Computed values

RPBE//rev-vdW-DF2 run on CH3OH* dissociating to CH2OH* + H* on Al/Cu-terminated θ-CuAl2(101) finished: ETS − EIS, with the adsorbed reactant as initial state = 1.89 eV, saddle-point energy with respect to the gaseous reactant = 1.64 eV
r2SCAN+rVV10//rev-vdW-DF2 run on reaction Rh(acac)(cod)* → Rh(CH3C(O)CHC(CH2)O)(cod)* + H* on Rh(211) precovered with 5.6 CH3 per nm², 1.78 nm² cell, acac: acetylacetonate, cod: 1,5-cyclooctadiene (remark: the same calculation in rev-vdW-DF2 missed its lab check on clean surfaces' barriers; the slab's lower magnetic state isn't used) finished: ETS − EIS, with the adsorbed reactant as initial state = 1.04 eV, saddle-point energy with respect to the gaseous reactant = -0.58 eV
optB88-vdW//rev-vdW-DF2 run on step 1,3-cyclohexadiene* → cyclo[CH2CHCHCHCHCH]* + H* on Mo(110) bearing a precoverage of 2.9 (CH3)3CN per nm², 1.75 nm² cell, chd: 1,3-cyclohexadiene (remark: the same calculation in rev-vdW-DF2 missed its lab check on clean surfaces' barriers) finished: ETS − EIS, with the adsorbed reactant as initial state = 0.36 eV
RPBE//rev-vdW-DF2 run on *CH2CH → *CH2C + *H over Ir(100) finished: ETS − EIS, with the adsorbed reactant as initial state = 0.75 eV
rev-vdW-DF2 run on reaction Ru(CH2CHCHCH2)(PhEt)* → Ru(CH2CHCHCH2)* + PhEt* on Ru(0001) precovered with 7.5 H per nm², 1.59 nm² cell, PhEt: ethylbenzene (remark: this method missed its lab check on clean surfaces' barriers; a bond is so stretched that an adsorbate may be little more than its pieces) finished: ETS − EIS, with the adsorbed reactant as initial state = 0.04 eV
rev-vdW-DF2 run on dissociation step AlH(CH3)2(a) → AlH(CH3)(a) + CH3(a) on the Al-terminated RuAl(100) slab with extra Al preadsorbed at an areal density of 14.9 nm⁻², lateral cell area: 1.07 nm² (remark: this method missed its lab check on clean surfaces' barriers; the barrier may be too high, as the path starts above the reactants' lowest state; the layer is metastable; further bonds break past the saddle) finished: ETS − EIS, with the adsorbed reactant as initial state = 0.48 eV, reverse reaction barrier with respect to separately adsorbed products = 0.57 eV, saddle-point energy with respect to the gaseous reactant = -0.98 eV, ETS(covered) − ETS(clean), both relative to the gas phase = 0.34 eV
rev-vdW-DF2 run on *NH2NH → *NH2N + *H over Pt(111) (remark: this method missed its lab check) finished: ETS − EIS, with the adsorbed reactant as initial state = 1.30 eV
RPBE//rev-vdW-DF2 run on decomposition Mo(C6H6)2* → Mo(C6H6)* + C6H6* on MoSi2(110) (tetragonal, Mo/Si-terminated) (remark: DFT didn't follow the whole path; the reactant is unbound in this method, so this means little) finished: ETS − EIS, with the adsorbed reactant as initial state = 1.90 eV
rev-vdW-DF2 run on reaction Ni(EtCp)2* → Ni(EtCp)* + (EtCp)* on Al/Ni-terminated NiAl(110) precovered with 7.3 CH3 per nm², lateral cell area: 1.64 nm² (remark: this method missed its lab check on clean surfaces' barriers; the barrier may be too high, as the path starts above the reactants' lowest state; a lower path, on which other bonds change too, may exist) finished: ETS − EIS, with the adsorbed reactant as initial state = 2.52 eV, saddle-point energy with respect to the gaseous reactant = 1.77 eV
RPBE//rev-vdW-DF2 run on hydrogen transfer from cyclo[CH2CH2CH2CHCH]* to the Si-terminated ZrSi2(021) surface (axes c < a < b), giving cyclo[CH2CH2CHCHCH]* + H* finished: ETS − EIS, with the adsorbed reactant as initial state = 1.30 eV, saddle-point energy with respect to the gaseous reactant = 1.03 eV
optB88-vdW//rev-vdW-DF2 run on elementary step Al(CH3)Cl2* → Al(CH3)Cl* + Cl* on the Al/Cu-terminated η2-CuAl(001) surface, with cell axes ordered b < c < a (remark: the same calculation in rev-vdW-DF2 missed its lab check) finished: ETS − EIS, with the adsorbed reactant as initial state = 0.42 eV, saddle-point energy with respect to the gaseous reactant = -1.70 eV
optB88-vdW//rev-vdW-DF2 run on the reaction SiCl2F2* → SiCl2F* + F* on Ru/Si-terminated CsCl-type RuSi(110) precovered with 12.3 F per nm², 0.97 nm² cell (remark: the same calculation in rev-vdW-DF2 missed its lab check on clean surfaces' barriers; the surface itself rearranges; the layer rearranges into a lower form than its reference; the layer has a lower arrangement that the search missed; counts from the reactant's rearranged layer; may include a further rebuilding of the surface; only an estimate, as no saddle converged) finished: ETS − EIS, with the adsorbed reactant as initial state = 2.32 eV